First-principles data

[WC] monoclinic BiSn2Ag(010) (P2_1/m), 13.0 Å film: γ_surf = 0.70 J/m^2